DFT results

IOPaSe (space group R3m) | HSE06 | calculated band gap 1.58 eV